[r2SCAN+SOC] Hf2Zn (space group I4/mmm), (100) surface, 6.4 Å film: density of states within about 0.2 eV of the Fermi level = 1.270 states/eV per atom
[HSE03] PuBr3-type Br₃Nd, 2D sheet, layer count 2: net magnetic moment = 0.8 μB per atom